PW91 run on ordered Cd0.5Mg0.125Zn0.375Se0.375Te0.625 (space group Pm, monoclinic) (remark: doubtful: it includes the strain energy of another functional's geometry) finished: energy of mixing from Cd4Zn4Se3Te5 and Cd4Mg4Se3Te5 in the Pm structure = -0.218 meV/atom